Within LAK on r2SCAN geometries, an O atom (bonded to 4 Zn; 3.68 Å from the defect) at an O vacancy holding two H (charge 0; as two H on metals; the missing O was bonded to 1 In and 3 Zn; nearest metals Zn at 1.8 Å, In at 1.9 Å, Zn at 2.0 Å, Zn at 3.2 Å and Zn at 3.2 Å) in InGaZnO4 (amorphous, low density, 4.75 g/cm³) (remark: such values missed their lab check; a learned potential made the glass; includes a lasting rearrangement of the glass) is found to have a nuclear quadrupole coupling constant C_Q of ¹⁷O of -2.44 MHz.
Within r2SCAN+rVV10//rev-vdW-DF2, the sublimation 1/3 Ag3(C5HF6N2)3(s) → AgC5F6HN2(g) (C5HF6N2 has SMILES FC(F)(F)c1cc(C(F)(F)F)[n-]n1) (molecular solid, space group P-1, 2 f.u. per primitive cell, ordered approximation to the disordered crystal) (remark: the same calculation in rev-vdW-DF2 missed its lab check on differences between like compounds) is found to have a magnitude of the static lattice energy (vibrations neglected) of 283.8 kJ mol⁻¹ and a molar enthalpy of sublimation at T = 298 K of 276.2 kJ mol⁻¹.
solid Cr(C9H10S)(CO)3 (C9H10S has SMILES CC1SCc2ccccc21) (crystal type: molecular, space group: P21, formula units per primitive cell: 2) was studied in r2SCAN+rVV10//rev-vdW-DF2 (remark: the same calculation in rev-vdW-DF2 missed its lab check on differences between like compounds; melting and decomposition are ignored), where its log10 of the 25 °C saturation vapor pressure in Pa equals -4.6, its log10 of the 100 °C saturation vapor pressure in Pa equals -0.4, its log10 of the 150 °C saturation vapor pressure in Pa equals 1.6, its log10 of the 200 °C saturation vapor pressure in Pa equals 3.1 and its sublimation point at 1 Torr equals 439 K.
Within r²SCAN, a Ga atom (bonded to 5 O; 3.76 Å from the defect) at an O vacancy holding one H (charge +1; as H on metal; the missing O was bonded to 3 In and 1 Ga; nearest metals Ga at 1.9 Å, In at 2.1 Å, In at 2.3 Å, In at 2.7 Å and In at 3.6 Å) in amorphous In-Ga oxide (In:Ga = 1:2) (remark: such values missed their lab check; a learned potential made the glass) is found to have a ⁷¹Ga quadrupolar coupling constant C_Q of 19.0 MHz and a quadrupolar asymmetry parameter η_Q of 0.66.
The band of the Hf-O stretch of O bonded to C and Hf (one mode per cell) at the reacting site after the step Si-H* + Hf(MeCp)2Me(OMe) → Si-Hf(MeCp)2(OMe)* + CH4 on Si(100)-(2×1) with the dangling bond of each dimer atom saturated by H (A_cell = 1.2 nm²) was studied in GGA-PBEsol (remark: the product may have lower forms), where its average length of the stretching bonds equals 1.928 Å.
Within r²SCAN, diffusion of interstitial B in divanadium nitride (#162) (remark: not checked against measurements; the lowest interstitial has a host atom off its site, which may take a high barrier to reach; in the undisturbed crystal it would dissolve less, bind to vacancies more strongly and perhaps move faster) is found to have a migration barrier for 3D diffusion without ZPE correction of 2.69 eV and a ZPE-corrected migration barrier for 3D diffusion of 2.68 eV.
A Zn atom (with a share of the trapped electrons; neighbours O at 1.98, 2.02 and 2.09 Å; nearest metal Ga at 2.37 Å; 3.27 Å from the defect) at interstitial H (charge -1; as a hydroxyl; nearest metals Ga at 2.4 Å, Ga at 2.4 Å, Ga at 2.6 Å, Ga at 2.9 Å and Ga at 3.0 Å) in amorphous Ga-Zn oxide (Ga:Zn = 2:1) was studied in HSE06 ΔSCF on r2SCAN geometries (remark: not checked against measurements; a learned potential made the glass; metals trap two of the electrons; includes a lasting rearrangement of the glass; without the cell's charged background, about 0.2 eV higher per unit of positive charge), where its ΔE_B(Zn 2p) with respect to the pristine-film Zn average equals -0.26 eV.
Within r2SCAN+rVV10 on rev-vdW-DF2 geometries, an ordered monolayer of the thiol C18H38S (R-SH → RS* + ½ H2, R = octadecyl) on clean aluminum (111) surface (surface density 4.15 molecules per nm², 2 in each cell) (remark: this kind of calculation missed its lab check; such changes were mostly too negative; a thicker slab binds a little more weakly) is found to have a work function change upon coating of -1.05 eV.
polar o-ZrO2 co-doped on the cation sublattice with Ba (3.12%) and Mo (3.12%) (fully relaxed, single Zr30BaMoO64 SQS) was studied in r2SCAN+rVV10, where its mean Ba charge state from Bader partitioning, positive for electron loss equals 1.54 e, its mean Zr charge state from Bader partitioning, positive for electron loss equals 2.69 e, its mean Mo charge state from Bader partitioning, positive for electron loss equals 2.84 e and its mean O charge state from Bader partitioning, positive for electron loss equals -1.33 e.
Within r²SCAN, an O atom (of a hydroxyl; neighbours In at 2.20 Å (which has 5 O), In at 2.27 Å (4 O), In at 2.27 Å (6 O); H at 1.028 Å; 1.03 Å from the defect) at interstitial H (charge -1; as a hydroxyl; nearest metals In at 2.5 Å, In at 2.6 Å, In at 2.8 Å, In at 2.9 Å and In at 3.3 Å) in In2O3 with an amorphous structure (remark: such values missed their lab check; a learned potential made the glass; it may ionize in a larger cell; metals trap two of the electrons, and in HSE06 such forms are almost never as stable as charge +1) is found to have a nuclear quadrupole coupling constant C_Q of ¹⁷O of -3.81 MHz and a quadrupolar asymmetry parameter η_Q of 0.84.
Within G0W0@ωB97X-D3(BJ)//ωB97X-D3(BJ), gaseous FeI2(CO)3 (name: tricarbonyldiiodoiron) (remark: not checked against measurements; a ground state's spin is unsure) is found to have an ionization energy of occupied level 19, counted from the highest, degenerate levels grouped of 16.3 eV, an ionization energy of occupied level 20, counted from the highest, degenerate levels grouped of 17.1 eV, an ionization energy of occupied level 21, counted from the highest, degenerate levels grouped of 17.5 eV, an ionization energy of occupied level 22, counted from the highest, degenerate levels grouped of 17.9 eV, an ionization energy of occupied level 23, counted from the highest, degenerate levels grouped of 20.0 eV and an ionization energy of occupied level 24, counted from the highest, degenerate levels grouped of 20.5 eV.
A B atom (bonded to 3 F, and to F of the surface) of intact adsorbed BF3 on fluorinated monoclinic HfO2(-111), with 18.3 F per nm² (coverage 0.76 per nm²) was studied in r2SCAN ΔSCF on r2SCAN+rVV10 geometries (remark: not checked against measurements; the surface is metastable, as it has a lower form; a bond of the surface opens), where its XPS chemical shift of B 1s vs. B bonded to 3 F in BF3(g) equals -1.35 eV, its B 1s initial-state shift vs. B bound to 3 F in BF3(g) equals 0.53 eV and its final-state contribution to the B 1s core-level shift relative to B bonded to 3 F in gas-phase BF3 equals -1.88 eV.